Calculated properties

We ran mBJ on ordered Ga0.5Al0.5As [Cm, No. 8] and found that its calculated electronic band gap is 1.77 eV.